Calculated properties

InSc3N in P4/mmm, oxygen dopant on a nitrogen site (ON), biaxial ε∥ = -0.5% on (001), 25% O by PBE → mean density of states in a window of roughly ±0.4 eV centred on EF 0.513 states/eV per atom